Computed values

compound; symmetry; theory; L*; CIELAB red-green coordinate a*; CIELAB b*; CIELAB chroma C*
VCuGaAl; Pmmm; r²SCAN; 74; -2; 3; 3
SrPt2AlSi; I-4m2; r²SCAN; 85; 3; 6; 7
BaAg2Sn2; I4/mmm; r²SCAN; 86; -3; 22; 23
IrCuZn4; Cmcm; r²SCAN; 78; 0.00; 7; 7
Rh3Zn2Al; Cmmm; r²SCAN; 75; 0.00; -1; 1
Ca3GaSn12; P4/mmm; r²SCAN; 93; 0.00; 2; 2
Sc4RhIr3; I4/mmm; r²SCAN; 78; 3; 26; 27
Hf2AlBi3; P-4m2; r²SCAN; 76; -3; -1; 4
LaSc2Zr; Pmmm; r²SCAN; 80; 1; 1; 2
Sr2Pt3Ga4Sn; P-4m2; r²SCAN; 84; -5; 11; 12
Pd6TeSe; Amm2; r²SCAN; 77; 2; 0.00; 2
Ta3NbC4; Cmmm; r²SCAN; 78; 2; 25; 25